First-principles data

Formula  Case  Method  Remark  Result
surface dissociation step NCCN(ad) → 2 CN(ad) on ruthenium(0001)  -  harmonic transition-state theory on rev-vdW-DF2  this method missed its lab check on barriers  log10(k_f/s⁻¹) at 200 °C 8.3; log10(k_f/s⁻¹) at 300 °C 9.1; log10(k_f/s⁻¹) at 400 °C 9.6; log10 of the reverse rate constant in s⁻¹ at 300 °C, per site at unit coverages -1.4
reaction Mo(CH2CHCH2)Cp(CO)2* → Mo(CH2CHCH)Cp(CO)2* + H* on Mo(110) precovered with 1.7 (Cp) per nm²  1.75 nm² of surface per periodic cell  harmonic transition-state theory on RPBE//rev-vdW-DF2  an adsorbed state may be short-lived; no saddle, as the path falls straight to the products; may be too fast, as any rise to the separated fragments isn't counted  log10(k_f/s⁻¹) at 200 °C 13.0; log10(k_f/s⁻¹) at 300 °C 13.1; log10(k_f/s⁻¹) at 400 °C 13.1